DFT results

Crystal & Case & Method & Remark & C_Q(¹⁷O) [MHz] & Asymmetry parameter η of the electric field gradient tensor \\
\hline
low-density amorphous InGaZnO$_4$ (5.24 g/cm³) & O atom (bonded to 1 In, 1 Ga and 2 Zn at 1.87 to 2.38 Å), non-defective cell, melt-quench realization 7 & DFT (r2SCAN) & such values missed their lab check; a learned potential made the glass & -2.22 & 0.82 \\